A Zn atom (neighbours O at 1.92, 1.96, 2.00 and 2.33 Å; nearest metal Zn at 2.93 Å; 1.73 Å from the defect) at an O vacancy (charge +1; the missing O was bonded to 1 In and 2 Zn; nearest metals Zn at 1.7 Å, In at 1.9 Å, Zn at 2.3 Å, In at 3.3 Å and Zn at 3.3 Å) in non-crystalline InGaZnO4 formed by cooling at 270 kelvin per picosecond was studied in LAK on r2SCAN geometries (remark: a learned potential made the glass; it may ionize in a larger cell; this form is never the stable one in HSE06), where its s-projected atomic spin population (PAW sphere) equals 0.010 electrons, its atomic p spin population (PAW sphere) equals 0.014 electrons and its d-orbital spin population in the atom's PAW sphere equals 0.014 electrons.